First-principles data

formula & space group & case & theory & surface energy γ [J/m²] \\
\hline
NaReO$_4$(101) & I4$_1$/a & - & DFT-r2SCAN & 0.23 \\
TlSbP$_2$Se$_6$(10$\bar{1}$) & P2$_1$ & - & r²SCAN+rVV10 & 0.21 \\
double perovskite Ba2MgWO6 & Fm-3m & (100) surface & r²SCAN+rVV10 & 1.52 \\
PN9S & P21/c & (10-1) surface & r²SCAN+rVV10 & 0.13 \\
ordered CuIn$_{0.5}$Al$_{0.5}$SeS(11$\bar{1}$) & P1 & - & r²SCAN+rVV10 & 0.65 \\
BiAsTeSe$_2$(11$\bar{2}$0) & R3m & - & r²SCAN+rVV10 & 0.52 \\
LaFeGe$_3$(111) & I4mm & - & DFT-r2SCAN & 1.07 \\
K$_3$BiTe$_3$(201) & P2$_1$3 & - & r²SCAN+rVV10 & 0.35 \\
epsilon-CoSi(201) & - & no spin & DFT (LDA) & 2.51 \\
SrTi$_7$Ta$_8$C$_{16}$(301) & P$\bar{1}$ & - & DFT-r2SCAN & 1.31 \\
TaSbO$_4$(1$\bar{1}$0) & P$\bar{1}$ & - & DFT-r2SCAN & 0.65 \\
SnIBr(100) & Pnma & - & r²SCAN+rVV10 & 0.18 \\
Nb$_4$Zn$_2$C(331) & Fd$\bar{3}$m & - & DFT-r2SCAN & 2.37 \\
ordered Ba$_{0.875}$Ca$_{0.125}$O$_2$(11$\bar{1}$) & Cm & - & DFT-PBEsol & 0.44 \\
SrIr2Ge2 & I4/mmm & (105) surface & DFT-r2SCAN & 1.17 \\
Sc$_3$Te(001) & Cmcm & - & DFT-PBEsol & 1.15 \\
ordered BiTe$_{0.5}$Se$_{2.5}$(130) & Cmcm & - & r²SCAN+rVV10 & 0.21 \\
Cu$_2$CdGeTe$_2$S$_2$(010) & Pmn2$_1$ & - & DFT-r2SCAN & 0.16 \\
II-Ni$_4$Nb$_2$O$_9$(100) & - & - & r²SCAN+U+rVV10 & 1.42 \\
LaPd$_3$Pt$_2$(221) & Cmmm & - & DFT (LDA) & 1.81 \\
Sc$_4$InN$_3$(10$\bar{1}$1) & P6$_3$/mmc & - & r²SCAN+rVV10 & 1.81 \\
FeIr$_5$(111) & Cmmm & - & DFT-r2SCAN & 2.78 \\
PbMo6S8 & R-3 & (10-11) surface & DFT-r2SCAN & 0.44 \\
Sr$_3$IrO$_6$(010) & P2$_1$/c & - & r²SCAN+rVV10 & 1.34 \\